Computed values

single NH<sub>3</sub> molecule on freestanding single-layer 1H-MoS<sub>2</sub> with a V_MoS6 vacancy complex (one Mo and all six neighbouring S removed), TS geometry for crossing the membrane by r²SCAN+rVV10 (remark: the gas bonds to the opening on its way, and may stay there; the molecule can also react with the sheet) → size of the largest atomic moment (in its PAW sphere) 0.84 μB